Simulation summary

formula & space group & case & functional & theoretical bandgap energy [eV] & observed \\
\hline
TiW2MoSi8 & Pmmm & - & HSE06 hybrid DFT & 0.00 & - \\
Ba2AuSb & Fm-3m & +3% biaxial strain in the (001) plane & HSE06 hybrid DFT & 0.88 & - \\
GaAl2As3 & C2221 & on the lattice of GaAl2P3 & HSE06 hybrid DFT & 1.88 & - \\
L12 MnNi$_3$ & - & (001) in-plane biaxial strain of +0.8% & optB88-vdW & 0.00 & unstrained MnNi3 (ordered fcc, Pm-3m): band gap 0 eV (metallic, no gap) \\
CaCu$_2$Au$_3$ & P6/mmm & cell parameters taken from CaCu$_2$Zn$_3$ & HSE06 hybrid DFT & 0.00 & - \\
CsKZrF$_6$ & P312 & (10$\bar{1}$0) in-plane biaxial strain of -3% & r2SCAN meta-GGA & 7.67 & - \\
TiNb$_2$Ga & P4$_2$/mmc & - & HSEsol & 0.00 & - \\
B11 TiAu & P4/nmm & +3.38% shear strain between [110] and [001] & HSE06 hybrid DFT & 0.00 & - \\